Computed values

r2SCAN+rVV10 run on Cmcm ZrSi2(010) on Fm-3m Co(100) finished: work per unit area to separate the interface into two free surfaces = 5.29 J/m2, shortest film–substrate distance = 2.31 Å, contact potential difference (CPD) = 0.00 eV
r2SCAN+rVV10 run on V3Sn (100) (Pm-3n) on a ZrS (001) (P4/nmm) substrate finished: work per unit area to separate the interface into two free surfaces = 1.96 J/m2, shortest film–substrate distance = 2.18 Å, contact potential difference (CPD) = 0.48 eV
r2SCAN+rVV10 run on Ta4AlC3 (0001) (P6_3/mmc) on a LaTe (100) (Fm-3m) substrate finished: work per unit area to separate the interface into two free surfaces = 1.99 J/m2, shortest film–substrate distance = 2.87 Å, contact potential difference (CPD) = 2.18 eV
r2SCAN+rVV10 run on MoTe2 (001) (P2_1/m) on a Nb (110) (Im-3m) substrate finished: work per unit area to separate the interface into two free surfaces = 1.80 J/m2, shortest film–substrate distance = 2.71 Å, contact potential difference (CPD) = 0.07 eV
r2SCAN+rVV10 run on FeSi (100) (P2_13) on a Ca4P2O (001) (I4/mmm) substrate finished: work per unit area to separate the interface into two free surfaces = 2.19 J/m2, shortest film–substrate distance = 2.32 Å, interface dipole barrier = 1.84 eV
r2SCAN+rVV10 run on LaBi (100) (Fm-3m) on a CdTe (100) (F-43m) substrate (remark: this method failed a lab check: work of separation) finished: work per unit area to separate the interface into two free surfaces = 0.85 J/m2
r2SCAN+rVV10 run on SnO (001) (P4/nmm) on a Si3N4 (10-10) (P31c) substrate finished: work per unit area to separate the interface into two free surfaces = 0.95 J/m2, shortest film–substrate distance = 2.08 Å, interface dipole barrier = -0.50 eV
r2SCAN+rVV10 run on LaBi (100) (Fm-3m) on a FePt (101) (P4/mmm) substrate finished: work per unit area to separate the interface into two free surfaces = 2.03 J/m2, shortest film–substrate distance = 2.73 Å, contact potential difference (CPD) = -1.02 eV
r2SCAN+rVV10 run on BP (110) (F-43m) on a ZrOS (110) (P2_13) substrate finished: work per unit area to separate the interface into two free surfaces = 1.22 J/m2, shortest film–substrate distance = 1.54 Å, interface dipole barrier = 1.17 eV
r2SCAN+rVV10 run on Mo2GaC (0001) (P6_3/mmc) on a ZrSiSe (001) (P4/nmm) substrate finished: work per unit area to separate the interface into two free surfaces = 2.33 J/m2, shortest film–substrate distance = 2.56 Å, contact potential difference (CPD) = -0.10 eV
r2SCAN+rVV10 run on PrOI (001) (P4/nmm) on a RbHoS2 (0001) (R-3m) substrate finished: work per unit area to separate the interface into two free surfaces = 0.16 J/m2, shortest film–substrate distance = 3.70 Å, interface dipole barrier = 0.92 eV
r2SCAN+rVV10 run on ZnSe (110) (F-43m) on a SnO2 (100) (P4_2/mnm) substrate finished: work per unit area to separate the interface into two free surfaces = 0.47 J/m2, shortest film–substrate distance = 2.03 Å, interface dipole barrier = -0.47 eV
r2SCAN+rVV10 run on Pm-3n Nb3Te(110) on Fd-3m MgSc2S4(110) (remark: this method failed a lab check: work of separation) finished: work per unit area to separate the interface into two free surfaces = 2.22 J/m2
r2SCAN+rVV10 run on P-4m2 AlInAs2(112) [zincblende (110)] on R3m MoS2(0001) finished: work per unit area to separate the interface into two free surfaces = 0.25 J/m2, shortest film–substrate distance = 3.18 Å, interface dipole barrier = -0.11 eV
r2SCAN+rVV10 run on Ni5Ge3 (100) (C2) on a NdSb (100) (Fm-3m) substrate finished: work per unit area to separate the interface into two free surfaces = 2.25 J/m2, shortest film–substrate distance = 2.45 Å, contact potential difference (CPD) = 0.85 eV
r2SCAN+rVV10 run on Ag5SbS4 (010) (Cmc2_1) on a PbSe (111) (Fm-3m) substrate finished: work per unit area to separate the interface into two free surfaces = 0.32 J/m2, shortest film–substrate distance = 3.06 Å, interface dipole barrier = 0.66 eV
r2SCAN+rVV10 run on ZrRu (110) (Pm-3m) on a Si3N4 (10-10) (P6_3/m) substrate (remark: this method failed a lab check: work of separation) finished: work per unit area to separate the interface into two free surfaces = 3.54 J/m2
r2SCAN+rVV10 run on LaPb3 (100) (Pm-3m) on an YZn (100) (Pm-3m) substrate finished: work per unit area to separate the interface into two free surfaces = 2.46 J/m2, shortest film–substrate distance = 3.25 Å, contact potential difference (CPD) = 0.96 eV
r2SCAN+rVV10 run on Pd2Si (0001) (P-62m) on a Ti2GaC (0001) (P6_3/mmc) substrate finished: work per unit area to separate the interface into two free surfaces = 4.25 J/m2, shortest film–substrate distance = 2.50 Å, contact potential difference (CPD) = -0.27 eV
r2SCAN+rVV10 run on YCu5 (10-10) (P6/mmm) on a VB (010) (Cmcm) substrate finished: work per unit area to separate the interface into two free surfaces = 4.05 J/m2, shortest film–substrate distance = 2.12 Å, contact potential difference (CPD) = 0.39 eV
r2SCAN+rVV10 run on In (101) (I4/mmm) on a W (111) (Im-3m) substrate finished: work per unit area to separate the interface into two free surfaces = 3.15 J/m2, shortest film–substrate distance = 2.83 Å, contact potential difference (CPD) = -0.31 eV
r2SCAN+rVV10 run on C2/c Y2MoO6(010) on P-43m Cu3VSe4(110) finished: work per unit area to separate the interface into two free surfaces = 0.81 J/m2, shortest film–substrate distance = 1.82 Å, interface dipole barrier = 0.36 eV
r2SCAN+rVV10 run on Au (001) in contact with Ta-terminated Ta2B (001) finished: reversible work per unit area to separate the interface into two free surfaces = 4.37 J/m2, min(W_sep, 2γ_metal) = 2.79 J/m2, contact angle θ = 0 degrees, interface distance d_int = 2.14 Å
r2SCAN+rVV10 run on Ni3Si (100) (Pm-3m) on a CaMg2N2 (10-11) (P-3m1) substrate (remark: this method failed a lab check: work of separation) finished: work per unit area to separate the interface into two free surfaces = 1.83 J/m2